Simulation summary

Compound  System  Method  Remark  Result
the reaction SiCl3OC(CH3)(CHC(CH3)(O))* → acac* + SiCl3* on Co/Si-terminated CoSi2(110)  acac: acetylacetonate  optB88-vdW//rev-vdW-DF2  the same calculation in rev-vdW-DF2 missed its lab check; only an estimate, as no saddle converged  energy of the activated complex relative to the reactant in the gas phase -1.36 eV
reaction Ni(EtCp)2* → Ni(EtCp)* + (EtCp)* on Ni/Si-terminated NiSi(111) precovered with 3.9 I per nm²  1.54 nm² cell  rev-vdW-DF2  this method missed its lab check on clean surfaces' barriers; the barrier may be too high, as the path starts above the reactants' lowest state; any barrier to entering the layer is left out  energy of the activated complex relative to the reactant in the gas phase -0.34 eV
the reaction chd* → cyclo[CH2CHCHCHCHCH]* + H* on Ru(0001) precovered with 1.9 chd per nm²  1.59 nm² cell, chd: 1,3-cyclohexadiene  r2SCAN+rVV10//rev-vdW-DF2  the same calculation in rev-vdW-DF2 missed its lab check on clean surfaces' barriers; any barrier to entering the layer is left out  energy of the activated complex relative to the reactant in the gas phase -2.15 eV
the reaction N2H4* → 2 NH2* on Mo(321) precovered with 10.8 F per nm²  1.11 nm² cell  rev-vdW-DF2  this method missed its lab check on clean surfaces' barriers; any barrier to entering the layer is left out  energy of the activated complex relative to the reactant in the gas phase -0.63 eV
SiCl$_{3}$F(ads) → SiCl$_{3}$(ads) + F(ads) on HfSi(210) (Si termination, b < c < a setting)  -  RPBE//rev-vdW-DF2  the path may rise further; only an estimate, as no saddle converged; further bonds break past the saddle  energy of the activated complex relative to the reactant in the gas phase 0.24 eV
reaction Ti(CH3)2Cp2* → Ti(CH2)(CH3)Cp2* + H* on Si-terminated C54-TiSi2(111) precovered with 8.8 Si per nm²  1.82 nm² cell  r2SCAN+rVV10//rev-vdW-DF2  the same calculation in rev-vdW-DF2 missed its lab check on clean surfaces' barriers; the search may have missed a lower arrangement of the layer; only an estimate, as no saddle converged  energy of the activated complex relative to the reactant in the gas phase -0.25 eV; ΔE$_{TS}$ relative to the clean surface (gas-phase reference for both) -0.02 eV
the reaction RhCp(CO)2* → Rh(CO)2* + (Cp)* on Rh(211) precovered with 1.7 (Cp) per nm²  1.78 nm² cell  RPBE//rev-vdW-DF2  the layer rearranges into a higher form than its reference, and a lower one may exist; the search may have missed a lower arrangement of the layer  energy of the activated complex relative to the reactant in the gas phase -0.91 eV
the reaction Co(CH2CHCH2)(CO)3* → Co(CO)3* + CH2CHCH2* on Co/Si-terminated CoSi(100) precovered with 2.6 CH2CHCH2 per nm²  1.56 nm² cell  optB88-vdW//rev-vdW-DF2  the same calculation in rev-vdW-DF2 missed its lab check on clean surfaces' barriers; any barrier to entering the layer is left out  energy of the activated complex relative to the reactant in the gas phase -0.41 eV
the reaction TaF5* → TaF4* + F* on Al-terminated Al3Ta(110) precovered with 3.6 CH3CH(CH2)CH3 per nm²  1.4 nm² cell  RPBE//rev-vdW-DF2  the layer rearranges into a higher form than its reference, and a lower one may exist; any barrier to entering the layer is left out  energy of the activated complex relative to the reactant in the gas phase 1.01 eV
surface reaction MoF$_{5}$(a) → MoF$_{4}$(a) + F(a) on the Si termination of Mo$_{3}$Si(110) in the presence of 17.7 preadsorbed Si atoms per nm²  1.35 nm² cell  rev-vdW-DF2  this method missed its lab check on clean surfaces' barriers; the barrier may be too high, as the path starts above the reactants' lowest state; the surface itself rearranges; the search may have missed a lower arrangement of the layer; the barrier may be too low, as DFT didn't follow the whole path  energy of the activated complex relative to the reactant in the gas phase -1.63 eV; ΔE$_{TS}$ relative to the clean surface (gas-phase reference for both) 1.06 eV
reaction Ni(CH2CHCH2)(Cp)* → Ni(CH2CHCH2)* + (Cp)* on Ni-terminated δ-Ni2Si(100) (axes b < a < c) precovered with 7.6 H per nm²  1.05 nm² cell  RPBE//rev-vdW-DF2  the layer rearranges into a higher form than its reference, and a lower one may exist  energy of the activated complex relative to the reactant in the gas phase 0.34 eV
decomposition of adsorbed HCl to Cl and H adatoms on Si-terminated tetragonal-phase WSi$_{2}$(112) already carrying 12.1 F adatoms per square nanometer  1.24 nm² cell  r2SCAN+rVV10//rev-vdW-DF2  the same calculation in rev-vdW-DF2 missed its lab check on clean surfaces' barriers; the layer has a lower arrangement that the search missed; the surface itself rearranges; the layer rearranges into a higher form than its reference, and a lower one may exist; the search may have missed a lower arrangement of the layer; may include a further rebuilding of the surface; the saddle is mainly another motion than the bond's breaking  energy of the activated complex relative to the reactant in the gas phase 0.66 eV; ΔE$_{TS}$ relative to the clean surface (gas-phase reference for both) 0.73 eV